Simulation summary

formula, symmetry, theory, result
cubic CoNiGa2, "Fm-3m, cubic", DFT (r2SCAN), largest atomic moment 1.18 μB; magnetisation 0.33 T; size of the spin polarisation at Fermi level 23 %; lead of parallel spins over the best other order 35 meV per magnetic atom
monoclinic Hf4CuSi4, "C2/m, monoclinic", DFT (r2SCAN), formation energy -0.80 eV per atom